(100)-oriented GaVO4 surface [#82], outermost layer O, subsurface O and GaV by DFT-r2SCAN -> shift of the outer O atoms toward the vacuum, relative to the slab midplane -0.20 Å
(100)-oriented LaPt2Sb2 surface [#11], outermost layer Sb, subsurface LaPtSb by DFT-r2SCAN -> shift of the outer Sb atoms toward the vacuum, relative to the slab midplane 0.03 Å
(001)-oriented Y(SeO3)F surface [#11], outermost layer YF, subsurface 2 O by DFT-r2SCAN -> shift of the outer F atoms toward the vacuum, relative to the slab midplane 0.31 Å, shift of the outer Y atoms toward the vacuum, relative to the slab midplane -0.17 Å
TiFePt2 [I4/mmm], (101) surface, ending in half a plane of Ti over Pt by DFT-r2SCAN -> shift of the outer Ti atoms toward the vacuum, relative to the slab midplane -0.26 Å
(001)-oriented BaUTiO6 surface [#14], outermost layer O, subsurface O and U by DFT-r2SCAN -> shift of the outer O atoms toward the vacuum, relative to the slab midplane 0.03 Å
CsNH2SO3 [P21/c], (100) surface, ending in H over O by DFT-r2SCAN -> shift of the outer H atoms toward the vacuum, relative to the slab midplane 0.15 Å
(001)-oriented LiSrN surface [#131], outermost layer half a plane of LiN, subsurface Sr by DFT-r2SCAN -> shift of the outer Li atoms toward the vacuum, relative to the slab midplane 0.65 Å, shift of the outer N atoms toward the vacuum, relative to the slab midplane -1.15 Å
(100)-oriented La3Pd4Ge4 surface [#71], outermost layer La3Pd4Ge4, subsurface La3Pd4Ge4 by DFT-r2SCAN -> shift of the outer Ge atoms toward the vacuum, relative to the slab midplane 0.03 Å, shift of the outer La atoms toward the vacuum, relative to the slab midplane -0.18 Å
Na2MgSn [P63/mmc], (10-10) surface, ending in half a plane of Mg over Na2Sn by DFT-r2SCAN -> shift of the outer Mg atoms toward the vacuum, relative to the slab midplane -0.34 Å
RbH2PO2 [Pnma], (100) surface, ending in H over RbPO2 by DFT-r2SCAN -> shift of the outer H atoms toward the vacuum, relative to the slab midplane -0.05 Å
(11-20)-oriented Cu6Ge surface [#166], outermost layer Cu6Ge, subsurface Cu6Ge by DFT-r2SCAN -> shift of the outer Cu atoms toward the vacuum, relative to the slab midplane -0.07 Å, shift of the outer Ge atoms toward the vacuum, relative to the slab midplane 0.27 Å
HfRh [Pm-3m], (111) surface, ending in half a plane of Rh over Hf by DFT-r2SCAN -> shift of the outer Rh atoms toward the vacuum, relative to the slab midplane -0.39 Å